Computed values

Crystal & System & Theory & Remark & (+1/0) charge transition level above the Si VBM [eV] \\
\hline
V_O near the SiO$_{2}$/Si(110) interface & 3.5 Å into the amorphous SiO2 from interface 1, at a site bonded to 2 Si & TASK & one site in one model; one charge is only metastable; the same calculation in HSE06 missed its lab check & -2.11 \\